First-principles data

## TlHg3F7 (C2/m, monoclinic)
r2SCAN results
theoretical smallest direct gap: 2.51 eV
theoretical fundamental gap including spin–orbit effects: 2.28 eV

## AsSBr (P21/c, monoclinic)
HSE06 results
theoretical smallest direct gap: 2.92 eV
theoretical fundamental gap including spin–orbit effects: 2.75 eV
lab value: AsSBr (phase not stated): band gap 2.5 eV (thermal gap from conductivity, conductivity versus temperature)